Simulation summary

With B2GP-PLYP-D3(BJ)//ωB97X-D3(BJ), we obtain for the gas-phase dissociative ionization e⁻ + Fe(CO)4(SMe2) → Fe(CO)3(SMe2)⁺ + CO + 2 e⁻ (remark: not checked against measurements; the double hybrid and the other functionals disagree; a ground state's spin is unsure) a thermochemical reaction threshold ΔE(0 K) of 9.70 eV.
Calculations on the gas-phase ion-pair dissociation e⁻ + SnH2F2 → SnH2F⁺ + F⁻ + e⁻ with ωB97M-V//ωB97X-D3(BJ) (remark: not checked against measurements) yield a thermochemical reaction threshold ΔE(0 K) of 9.74 eV.
Calculations on the gas-phase dissociative electron attachment e⁻ + Ti(SiH3)4 → Ti(SiH3)3 + SiH3⁻ with B2GP-PLYP-D3(BJ)//ωB97X-D3(BJ) (remark: not checked against measurements) yield a thermochemical reaction threshold ΔE(0 K) of 0.71 eV.
With r2SCAN-D4//ωB97X-D3(BJ), we obtain for the gas-phase dissociative ionization e⁻ + SiF2(OSiMe3) → SiF(OSiMe3) + F⁺ + 2 e⁻ (remark: not checked against measurements) a thermochemical reaction threshold ΔE(0 K) of 22.38 eV.
Calculations on the gas-phase ion-pair formation e⁻ + PH2(OtBu) → PH2⁻ + OtBu⁺ (rearranged) + e⁻ with ωB97M-V//ωB97X-D3(BJ) (remark: not checked against measurements) yield a thermochemical reaction threshold ΔE(0 K) of 7.98 eV.
Calculations on the gas-phase dissociative ionization e⁻ + NEtMe → NEt⁺ (rearranged) + CH3 + 2 e⁻ (parent molecule: ethylmethylaminyl radical) with PBE0-D3(BJ)//ωB97X-D3(BJ) (remark: not checked against measurements) yield a thermochemical reaction threshold ΔE(0 K) of 10.00 eV.
Calculations on the F⁺ + Al + 2e⁻ channel in the electron ionization of gas-phase AlF with PBE0-D3(BJ)//ωB97X-D3(BJ) (remark: not checked against measurements) yield a thermochemical reaction threshold ΔE(0 K) of 24.13 eV.
Calculations on the gas-phase dissociative ionization e⁻ + Ti(OEt)3 → Ti(OEt)2⁺ + OEt + 2 e⁻ with ωB97M-V//ωB97X-D3(BJ) (remark: not checked against measurements; a structure keeps a stray imaginary mode) yield a thermochemical reaction threshold ΔE(0 K) of 10.76 eV.
Calculations on dissociative electron ionisation of an isolated PO2Br molecule giving neutral POBr, O⁺ and 2 outgoing electrons with CCSD(T)//ωB97X-D3(BJ) (remark: not checked against measurements) yield a thermochemical reaction threshold ΔE(0 K) of 18.38 eV.
With CCSD(T)//ωB97X-D3(BJ), we obtain for the gas-phase dissociative electron attachment e⁻ + LuI → Lu + I⁻ (remark: not checked against measurements; an atom's spin-orbit lowering may be too small) a thermochemical reaction threshold ΔE(0 K) of 1.07 eV.
With ωB97M-V//ωB97X-D3(BJ), we obtain for the gas-phase dissociative ionization e⁻ + SiCl(OH) → SiCl⁺ + OH + 2 e⁻ (remark: not checked against measurements) a thermochemical reaction threshold ΔE(0 K) of 12.49 eV.
Calculations on Pb–O bond cleavage on electron attachment to gas-phase PbO giving O⁻ and neutral Pb with ωB97M-V//ωB97X-D3(BJ) (remark: not checked against measurements; unsure, as CCSD(T) disagrees; an atom's spin-orbit lowering may be too small) yield a thermochemical reaction threshold ΔE(0 K) of 2.40 eV.